HSE06 ΔSCF on r2SCAN+rVV10 geometries gives a surface Zn atom (bonded to 3 O, and to O of the adsorbate; 0.1 Å below the adsorbate-free surface's top heavy atom) beside the adsorbed product of the step MoO2Cl2 → MoO2Cl* + Cl* on wurtzite (B4) ZnO with a bare (10-10) surface (adsorbate coverage of 0.75 per nm²) (remark: its lab check passed, but had no case like this; the product may have lower forms) a binding energy offset of the zinc 2p3/2 photoemission peak from the substrate's own peak of 0.20 eV.

DFT-r2SCAN gives an interstitial N2 molecule in amorphous InGaZnO4 (charge 0, as an N2 molecule, with N bonded to no metal, and N bonded to no metal) (remark: a learned potential made the glass) a d_N–N of 1.093 Å, a highest harmonic vibrational frequency of the defect atoms (host fixed) of 2409 cm-1 and a mean Bader charge on those nitrogen atoms of -0.03 e.

rev-vdW-DF2 predicts that AlBr3* → AlBr2* + Br* on W(110) has a r(Al···Br) of the scissile bond in the transition structure of 2.56 Å, a magnitude of the TS imaginary frequency with the slab atoms held fixed of 24 cm-1, a net charge on the adsorbate at the saddle point (Bader partitioning) of -0.32 e and a ΔE_ZPE‡ for the forward reaction of -0.01 eV.

ωB97M(2)//PBE0-D3(BJ) predicts that the gas-phase reaction Ti(C5Me5)(OtBu)3 → Ti(C5Me5)(OH)(OtBu)2 + Me2C=CH2 (remark: not checked against measurements) has a ΔrH(298 K) of 71.0 kJ/mol.